Simulation summary

Within r2SCAN+rVV10//rev-vdW-DF2, the reaction CH3NCCH2* → CH3N* + CH2C* on Al/Sc-terminated Al3Sc(111) (remark: not checked against measurements) is found to have a reaction energy at infinite separation of the adsorbed species of -0.58 eV.
Within r2SCAN on r2SCAN+rVV10 geometries, a C atom (bonded to 2 C and N) of intact adsorbed aniline on amorphous HfO<sub>2</sub> with 6.7 OH groups/nm² (coverage 0.84 per nm²) (remark: one small patch, and a learned potential made the glass) is found to have a net Bader charge of the carbon atom in the ground state of 0.38 e, an atoms-in-molecules (AIM) charge on C with the core vacancy present and its charge counted of -0.86 e and an extra electrons in the adsorbate's Bader volumes with the core hole relative to the ground state (overestimate of charge transfer) of 0.14.
Within r2SCAN+rVV10 on rescaled r2SCAN geometries, C<sub>i</sub> in titanium monoaluminide (TiAl) [P4/mmm, no. 123] (under 1 bar each of CH4 and H2, if no compound forms) (remark: not checked against measurements; run without spin, though r2SCAN would give the crystal moments; beyond the dilute limit, so only a formal value) is found to have a base-10 logarithm of the solid solubility of carbon at 100 °C in atoms per matrix atom of 4.0, a base-10 logarithm of the solid solubility of carbon at 400 °C in atoms per matrix atom of 4.4 and a base-10 logarithm of the solid solubility of carbon at 800 °C in atoms per matrix atom of 4.8.
Within r2SCAN+rVV10, HCOOH on the TiN(111) surface passivated by 1 ML of oxygen in the next nitrogen lattice sites, a third of it O-H groups and the rest bare O (coverage 1.08 per nm², intact) (remark: an idealized termination) is found to have a surface preparation energy (distortion to the adsorption geometry) of 0.11 eV, a deformation energy of the adsorbate of 0.12 eV, an adsorbate-surface interaction energy E<sub>int</sub> at the adsorbed geometry of -1.17 eV, a nonlocal dispersion contribution to the adsorption energy of -0.18 eV, a ΔZPE of adsorption of 0.03 eV and a highest adsorbate harmonic frequency of 3026 cm-1.
Within ωB97M-V/C-PCM//B3LYP-D4, the aqueous oxidation of the Si-H bond of Si(SiH3)(NH2)(OH)-H (a cluster model of silicon with nitrogen) by HO2⁻ (3 further explicit waters, etchant at 1 mol/L, multistep oxidation) (remark: this method missed its lab check; the change with temperature is unreliable; probably overstates the barrier, as another protonated group would leave first; probably too high, as this functional overestimates saddles with a long O-O bond) is found to have a log10 of the Eyring rate constant per bond (s⁻¹) at 80 °C and 1 M etchant of 4.9.
Within scalar-relativistic r2SCAN, an isolated Cd⁰–Au⁰ atom pair (lowest electronic state found, spin-unrestricted) is found to have a ⟨S²⟩ at 1.5 Å of 0.76, a ⟨S²⟩ at 1.6 Å of 0.76, a ⟨S²⟩ at 1.8 Å of 0.76, a ⟨S²⟩ at 2 Å of 0.76, a ⟨S²⟩ at 2.2 Å of 0.76 and a ⟨S²⟩ at 2.4 Å of 0.76.
The band of the bend of SiH bonded to two Cl and O (the lower in wavenumber of 2 such; one mode per cell) at the reacting site after the step O-H* + SiHCl3 → O-SiHCl2* + HCl on amorphous SiO<sub>2</sub> with 4.1 OH/nm² (1.5 nm² cell) was studied in r2SCAN+rVV10 (remark: not checked against measurements; one small patch, and a learned potential made the glass; the product may have lower forms), where its out-of-plane IR intensity per cell equals 24 km/mol.
gaseous BMe2(OMe) was studied in PBE0-D3(BJ), where its dipole moment of the molecule, μ equals 1.32 D, its HOMO energy level equals -8.10 eV, its computed HOMO–LUMO gap equals 7.89 eV, its zero-point vibrational energy (ZPVE) equals 315.4 kJ mol⁻¹, its entropy at 298 K and standard pressure equals 347 J/(mol K) and its harmonic frequency of the strongest IR band equals 1377 cm-1.
La on Al's site in alpha-Al2O3 [R-3c] (charge +1, spin 1/2, about C1 symmetry, nucleus: La with 10 O at 2.14 to 3.05 Å, part of the defect, 4.12 Å from the atom with the most spin) was studied in PBEsol on HSE06 geometries, where its N↑ − N↓ in the atom's Voronoi cell equals 0.041 electrons.
Within transition-state theory on rev-vdW-DF2//r2SCAN+rVV10, the reaction Ru(tmm)(CO)3 → Ru(tmm)(CO)2* + CO* (Ru(tmm)(CO)3 = tricarbonyl(trimethylenemethane)ruthenium) at a full inhibitor layer of ethanol (bound by EtOH → C2H5O* + ½ H2; 5.7 per nm²) on clean Ru(0001) (1.57 nm² cell, gas at 10 Pa) (remark: not checked against measurements; from a constrained structure, not a true saddle; the inhibitors move aside, over an unknown barrier; the top may be a constrained point on the way into the layer; with estimated vibrations) is found to have a log10 of the surface reaction rate constant relative to the adsorbed state, k in s⁻¹, T = 250 °C of -8.9.
Within LAK + Boltzmann transport with a constant relaxation time, LaRhIn<sub>5</sub> [P4/mmm, no. 123] (r2SCAN structure) (remark: the same calculation in r2SCAN missed its lab check on Hall coefficients for a constant mean free path) is found to have an ordinary R<sub>H</sub> (B ∥ a, B → 0, 295 K) of 2.62 ×10⁻¹⁰ m³/C, a low-field ordinary R<sub>H</sub> (295 K, H ∥ c) of -3.15 ×10⁻¹⁰ m³/C and an orientationally averaged weak-field ordinary Hall coefficient at 295 K of 0.695 ×10⁻¹⁰ m³/C.
Within PBE0-D3(BJ)/SMD//B3LYP-D4 with no outer waters, the aqueous conversion of [Cu(C2H7NO)(H2O)4]²⁺ (octahedral, doublet, ligand bound by 1 alcohol OH and 1 amine N, protonated at coordinated alcohol O) to [Cu(C2H7NO)(H2O)5]²⁺ (octahedral, doublet, ligand bound by 1 amine N, protonated at alcohol O) (balanced by liquid water; ligand, in any protonation state: ethanolamine) (remark: not checked against measurements) is found to have a standard Gibbs energy change at 25 °C of 18.6 kJ mol⁻¹.